Calculated properties

Calculations on a surface Si vacancy on Si-terminated MoSi2(112) (C11b phase) (top atoms shifted to the lowest form found in the cut's own cell) with PBEsol + transition-state theory with r²SCAN vibrations (remark: the same calculation in r2SCAN missed its lab check on pure metals' adatoms; may depend on the cell's size; this form of the face wouldn't be stable in equilibrium) yield a log10 of the defect's own diffusion coefficient in cm²/s at 300 °C (across [11-1]) of -4.5.